V$_{4}$Fe$_{2}$O$_{9}$F$_{3}$ (P1, no. 1); PBE+U; formation energy: -2.4 eV per atom